First-principles data

crystal, case, functional, remark, intensity-weighted average harmonic wavenumber [cm^-1]
"HfO₂(1̄11) (monoclinic, hydroxylated, terminal OH 2.3/nm², bridging OH 2.3/nm²)", "band of the bend of OH bonded to two Hf (the higher in wavenumber of 2 such; 2 modes per cell) at the reacting site before the step O-H* + SiH3(NSi2H6) → O-SiH3* + disilazane, cell covering 1.3 square nanometres", PBEsol, such values missed their lab check in r2SCAN+rVV10, 1139